Calculated properties

MEAM (force field) predicts that hexagonal Ni (#191) has an energy relative to the fcc structure of 137.8 meV/atom.
PET-OMAD-S (machine-learned potential) gives orthorhombic Al (#63) an energy relative to the fcc structure of 78.33 meV/atom.
WC gives 4H-Ag (started as P63/mmc) (remark: doubtful: it includes the strain energy of another functional's geometry) an energy relative to the fcc structure of 3.35 meV/atom.
WC predicts that hcp Pt (remark: doubtful: it includes the strain energy of another functional's geometry) has an energy relative to the fcc structure of 64.00 meV/atom.